Computed values

Pd7SnSb2 (I4/mmm), neutral Pd interstitial, 30-atom cell / SOGGA / near-Fermi-level density of states (DOS, window half-width ≈ 0.4 eV) 0.386 states/eV per atom
W8Mo (I4/mmm), neutral W vacancy (next to 2 Mo and 6 W), 27-atom cell / PBEsol / near-Fermi-level density of states (DOS, window half-width ≈ 0.4 eV) 0.550 states/eV per atom
Mn$_9$Fe$_3$Co$_2$Ge$_2$ (Pm) / r2SCAN (remark: doubtful) / near-Fermi-level density of states (DOS, window half-width ≈ 0.4 eV) 0.667 states/eV per atom / electron spin polarization in an energy window around E$_F$ 23.44 % / maximum spin magnetic moment on a single atom 3.489 Bohr magnetons / energy relative to the composition-weighted average of Fe$_6$CoGe and Mn$_6$CoGe in their R$\bar{3}$m forms -33.14 meV/atom
Sr4Zn (I4/mmm), neutral O interstitial, 25-atom cell / HSE06 / near-Fermi-level density of states (DOS, window half-width ≈ 0.4 eV) 0.867 states/eV per atom